First-principles data

With HSE06 on r2SCAN geometries, we obtain for an O atom (bonded to 3 In and 1 Ga; 2.70 Å from the defect) at interstitial H (charge -1; as a hydroxyl; nearest metals Ga at 2.3 Å, Ga at 2.4 Å, Ga at 2.7 Å, Zn at 2.7 Å and Zn at 2.7 Å) in InGaZnO₄ in the amorphous phase (remark: such values missed their lab check; a learned potential made the glass; the structure isn't a minimum in HSE06; it may ionize in a larger cell; metals trap two of the electrons, and in HSE06 such forms are almost never as stable as charge +1; includes a lasting rearrangement of the glass) a quadrupole coupling C_Q of ¹⁷O of -2.22 MHz.
With rev-vdW-DF2, we obtain for the fragmentation of surface-bound Mo(CO)₄ into surface-bound Mo(CO)₃ and CO on the (001) face of beta-Mo₂N terminated by molybdenum and nitrogen (remark: this method missed its lab check; a bond is so stretched that an adsorbate may be little more than its pieces; a ligand is bound by another atom than usual; the saddle has no imaginary mode on a rigid slab) an activation barrier from the adsorbed reactant of 0.45 eV.
With r²SCAN, we obtain for an O atom (bonded to 2 Ga and 1 Zn at 1.85 to 1.93 Å) in amorphous oxide of Ga and Zn in the atomic ratio 5:1 (quenched structure 1, no defects) (remark: such values missed their lab check; a learned potential made the glass) a quadrupole coupling C_Q of ¹⁷O of 5.78 MHz and a field-gradient asymmetry η of 0.39.
Calculations on Ni on Al's site in ScAl7N8 [Cm] (an ordered alloy, on the 2a site with 4 N neighbours at a mean 1.91 Å) with DD-RSH-CAM (remark: the carriers may be the host's own; a charge may not be stable; a further charge may be stable; this method missed its lab check) yield a highest stable charge of 4 e.
With HSE06-D3(BJ)//r2SCAN+rVV10, we obtain for the reaction O-H* + Ru(tmm)(CO)3 → O-Ru(CO)3(tmm·H)* (Ru(tmm)(CO)3 = tricarbonyl(trimethylenemethane)ruthenium) at a full inhibitor layer of bis(dimethylamino)dimethylsilane (bound by SiMe2(NMe2)2 + H* → SiC4H12N* + C2H7N; 1.7 per nm²) on amorphous HfO2 with 6.7 OH per nm² (1.19 nm² cell) (remark: not checked against measurements; one patch of a glass that a learned potential made) a transition-state energy (relative to the separated reactants) of 1.63 eV, an activation barrier (from the adsorbed state) of 2.24 eV, a shift of the transition-state energy by the inhibitor (inhibited less uninhibited surface, each at its best site) of 1.23 eV and a reaction energy (from the separated reactants to the adsorbed products) of 1.10 eV.
Calculations on the reaction Mo(OH)* → MoO* + H* on Mo/Si-terminated tetragonal MoSi2(110) with harmonic transition-state theory on RPBE//rev-vdW-DF2 yield a log10 of the forward rate constant in s⁻¹ (200 °C) of -1.8, a log10 of the forward rate constant in s⁻¹ (300 °C) of 0.6, a log10 of the forward rate constant in s⁻¹ (400 °C) of 2.3 and a log10 of the backward rate constant in s⁻¹ (300 °C, per site at unit coverages) of 3.0.
With optB88-vdW//rev-vdW-DF2, we obtain for CHNH₂* dissociation into NH₂* and CH* on the Al-terminated θ-CuAl₂(001) surface (remark: not checked against measurements) a reaction energy (each species adsorbed separately) of -0.92 eV.
With PBEsol ΔSCF on r2SCAN+rVV10 geometries, we obtain for a Cl atom (in Cl2P; bonded to P; one of 2 alike) of reacted PCl3 (split into Cl2P (on O) and HCl (with H from the slab, with no bond to the surface)) on amorphous Al₂O₃ with a surface OH density of 7.2 nm⁻² (adsorbate coverage of 0.90 per nm²) (remark: not checked against measurements; one small patch, and a learned potential made the glass; the surface is metastable, as it has a lower form; other products may be lower) a core-level Cl 2p3/2 binding-energy shift (relative to Cl bonded to P in gaseous PCl3) of -2.06 eV.
Calculations on interstitial N (Nᵢ) in 4H-carborundum (in the lowest-energy configuration along its migration path) with HSE06 (remark: a rival form or path lies close; not checked against measurements) yield a relaxation volume (charge 0) of 11.3 Å³.
With r2SCAN+rVV10//rev-vdW-DF2, we obtain for the elementary step cyclo[C(CHCH)CHCHCHCH]* → cyclo[C(CCH)CHCHCHCH]* + H* on the Al/Co-terminated CoAl(110) surface (remark: not checked against measurements; the slab's lower magnetic state isn't used) a reaction energy (each species adsorbed separately) of -0.56 eV.
With r2SCAN on r2SCAN+rVV10 geometries, we obtain for a C atom (bonded to 3 H and N; one of 4 alike) of gaseous tetrakis(ethylmethylamido)tin (Sn(NEtMe)4) (one molecule in free space) a Bader charge of C (ground state) of 0.42 e, a Bader charge of C (with the core hole, counting its charge) of -0.75 e and a range of the initial-state C 1s shifts over the like atoms (highest less lowest) of 0.18 eV.
Calculations on H-atom loss on electron ionization of gaseous MoH₂F (products: MoHF⁺ + H + 2 e⁻) with B2GP-PLYP-D3(BJ)//ωB97X-D3(BJ) (remark: not checked against measurements) yield a thermochemical threshold energy at 0 K of 11.02 eV.
With r²SCAN, we obtain for an O atom (bonded to 4 Zn; 2.95 Å from the defect) at an O vacancy holding one H (charge -1; as H on metal; the missing O was bonded to 2 In and 2 Zn; nearest metals In at 1.6 Å, In at 1.9 Å, In at 2.5 Å, Zn at 2.5 Å and Zn at 2.8 Å) in amorphous InGaZnO_x (In/Ga/Zn molar ratio 5/1/6) (remark: such values missed their lab check; a learned potential made the glass; it may ionize in a larger cell; metals trap two of the electrons, and in HSE06 such forms are almost never as stable as charge +1; includes a lasting rearrangement of the glass) a quadrupole coupling C_Q of ¹⁷O of -3.76 MHz and a field-gradient asymmetry η of 0.57.
With r2SCAN+rVV10, we obtain for the reaction B-N + HF → B-F + H-N of one molecule with one B-N bond in sp²-hybridized amorphous BN (attack at the B of one BN3 unit, 1.46 Å bond taken as typical, leaving N shared by 3 B at 121° and 129° to this bond) (remark: the glass is a bond-switching model) a zero-point correction to the energy of the molecule beside the bond before it reacts (relative to the free gas and the empty glass) of 0.06 eV, a zero-point correction to the transition-state energy (relative to the free gas and the empty glass) of -0.02 eV and a zero-point correction to the reaction energy (from the free gas and the empty glass) of 0.16 eV.
Calculations on gaseous MoCpCl2⁻ (triplet, anion of: dichloro(cyclopentadienyl)molybdenum) with ωB97X-D3(BJ) yield a Hirshfeld charge on the Mo atom of 0.29 e, a Hirshfeld charge on the cyclopentadienyl ligand of -0.43 e, a least positive Hirshfeld charge on one Cl atom of -0.44 e, a most positive Hirshfeld charge on one Cl atom of -0.42 e, a Hirshfeld spin population on the Mo atom of 1.59 and a Hirshfeld spin population on the cyclopentadienyl ligand of 0.20.
With ωB97M-V//ωB97X-D3(BJ), we obtain for the gas-phase dissociative electron attachment e⁻ + SiMe2(tBu) → SiMe2 + tBu⁻ (remark: not checked against measurements) a thermochemical threshold energy at 0 K of 2.29 eV.
With r2SCAN+rVV10, we obtain for the reaction F(g) → F(surface) on initially bare Cu(111), after adsorbing 6.1 F per nm² (0.66 nm² cell) (remark: this method missed its lab check) a mean reaction energy (from zero up to this coverage) of -4.05 eV.
With ωB97X-D3(BJ), we obtain for gaseous SiFCl3⁻ (doublet, anion of: trichlorofluorosilane) a zero-point energy of 0.181 eV, a lowest harmonic wavenumber of 98 cm-1 and a highest harmonic wavenumber of 822 cm-1.
Calculations on WS₂ (2H polytype, P63/mmc) containing 5.7×10²⁰ N atoms per cm³ on 1.56% of its S lattice sites (neutral dopants periodically arranged in the layered bulk, cell fixed to the undoped r2SCAN+rVV10 one, spin-orbit interaction omitted) with r2SCAN on r2SCAN+rVV10 geometries (remark: not checked against measurements) yield a spectral weight kept by the unfolded band (at the Fermi surface) of 52 %, a share of the band on N (at the Fermi surface) of 10 % and a share of the band on the replaced atom before doping (at the Fermi surface) of 0.5 %.
Calculations on InCl3 adsorbed on bare bixbyite In2O3(111) (coverage 0.56 per nm², intact) with r2SCAN+rVV10 yield a net Bader charge on the adsorbate of -0.11 e and a vacuum level shift on adsorption of 0.57 eV.
Calculations on HBr adsorbate on a clean TiSi₂(001) substrate (C54 phase) (0.64 intact molecules per nm²) with r2SCAN+rVV10 (remark: the thin slab distorts; the surface is metastable, as it has a lower form; at best metastable, as a reacted form is lower in r2SCAN+rVV10) yield a shortest bond from adsorbate Br to surface Ti of 2.76 Å and a largest change in Br-H bond length on adsorption of 0.020 Å.
With ωB97M-V//ωB97X-D3(BJ), we obtain for the gas-phase ion-pair formation e⁻ + In(NHMe)3 → In(NHMe)2⁻ + NHMe⁺ (rearranged) + e⁻ (remark: not checked against measurements) a thermochemical threshold energy at 0 K of 6.73 eV.
With ωB97M-V without VV10//ωB97X-D3(BJ), we obtain for gaseous SnMe3(NC4H8) (name: trimethyl(pyrrolidino)tin) a dipole moment of 0.80 D.
Calculations on a N–N defect pair (N_O–N_O) in zincite (zinc(II) oxide) (charge +1, spin 1/2, about C1 symmetry, nucleus: N with 1 N at 1.18 Å and 2 Zn at 2.10 to 2.11 Å, part of the defect, 1.18 Å from the atom with the most spin) with HSE06 (remark: this charge is never the stable one) yield a net p spin on the atom (in its PAW sphere) of 0.227 electrons.
With r2SCAN on r2SCAN+rVV10 geometries, we obtain for the reaction Si-Si + H2O → Si-OH + H-Si of one molecule with one Si-Si bond in a-SiOₓ (x = 1.5, Si₄₄O₆₆ model) (at one 2.41 Å bond picked for a low transition state, with the attacked Si bonded to 2 O and 2 Si, and the leaving Si to 4 Si at angles of 97°, 118° and 121° to the bond) (remark: not checked against measurements; the glass is a bond-switching model) an energy of the molecule beside the bond before it reacts (relative to the free gas and the empty glass) of 0.12 eV.
Calculations on BH₂OC(CH₃)(CHC(CH₃)(O)) on Ru(101̄5) with r2SCAN+rVV10//rev-vdW-DF2 (remark: the same calculation in rev-vdW-DF2 missed its lab check on binding energies) yield a harmonic free energy of adsorption at 10 Pa (200 °C) of -2.25 eV, a harmonic free energy of adsorption at 10 Pa (300 °C) of -1.94 eV and a harmonic free energy of adsorption at 10 Pa (400 °C) of -1.64 eV.
With transition-state theory on ωB97M-V//r2SCAN+rVV10, we obtain for the reaction O-H* + HfCp(NMe2)3 → O-Hf(NMe2)3* + CpH (HfCp(NMe2)3 = (cyclopentadienyl)tris(dimethylamido)hafnium) on beta-Si₃N₄ (0001) with 6.0 OH and 6.0 NH groups per nm² (in-plane cell area 1.50 nm², pressure of the gas 10 Pa) (remark: r2SCAN+rVV10 missed its lab check on sticking probabilities; an approximate top, which may be no true saddle; the slab has a lower form; with estimated vibrations) a log10 of the rate constant of the reaction from the adsorbed state in s⁻¹ (250 °C) of -0.4.
Calculations on NF₃ on mono-H-terminated Si(100)-(2×1), both dimer atoms carrying one H each (0.85 intact molecules per nm²) with r2SCAN+rVV10 (remark: at best metastable, as a reacted form is lower in r2SCAN+rVV10) yield a deformation energy of the surface of 0.00 eV, a deformation energy of the adsorbate of 0.00 eV, an interaction energy of the deformed adsorbate and surface of -0.17 eV, a nonlocal dispersion term of the adsorption energy of -0.13 eV, a zero-point energy change on adsorption of 0.01 eV and a highest harmonic wavenumber of the adsorbate of 1037 cm-1.
Calculations on a neutral H atom interacting with a neutral F atom in vacuum (most stable electronic state found, E = 0 for the dissociated atoms) with scalar-relativistic ωB97M-V (remark: not checked against measurements) yield an interaction energy (0.6 Å apart) of 1.601 eV, an interaction energy (0.7 Å apart) of -3.412 eV and an interaction energy (0.8 Å apart) of -5.452 eV.
With LAK on r2SCAN geometries, we obtain for an O atom (bonded to 1 In and 3 Zn; 3.09 Å from the defect) at interstitial H (charge -1; as H on metal; nearest metals Zn at 1.6 Å, Zn at 1.9 Å, In at 2.7 Å, Zn at 2.9 Å and Zn at 2.9 Å) in amorphous oxide of In and Zn in the atomic ratio 1:3 (remark: such values missed their lab check; a learned potential made the glass; usually not the lowest form at this charge; includes a lasting rearrangement of the glass) a quadrupole coupling C_Q of ¹⁷O of 0.91 MHz.
Calculations on MoO2Cl2 adsorbed on bare RuAl(110) (coverage 1.00 per nm², intact) with r2SCAN+rVV10 (remark: partly dissociated, with a bond stretched by over 18%; at best metastable, as a reacted form is lower in r2SCAN+rVV10) yield a shortest bond from adsorbate Mo to surface Al of 2.94 Å, a shortest bond from adsorbate Mo to surface Ru of 2.50 Å, a shortest bond from adsorbate Cl to surface Ru of 2.41 Å, a shortest bond from adsorbate Cl to surface Al of 2.46 Å, a shortest bond from adsorbate O to surface Ru of 2.10 Å and a shortest bond from adsorbate O to surface Al of 1.88 Å.
With r2SCAN+rVV10, we obtain for the reaction H2(g) + CH3* → H* + CH4(g) (exchange with a surface group; the molecule's H atom bonds to the surface group's C atom, and the rest of the molecule stays on the surface) at a surface In atom on otherwise hydrogen-covered InN(0001) surface (H on 3 of every 4 surface atoms, including a neighbouring In, 1.30 nm² slab cell) a H-C distance at the transition state (a bond that the reaction forms) of 1.50 Å, a H-H distance at the transition state (a bond that the reaction breaks) of 0.97 Å, a In-C distance at the transition state (a bond that the reaction breaks) of 2.34 Å and a lower bound on the transition state's imaginary frequency of 966 cm-1.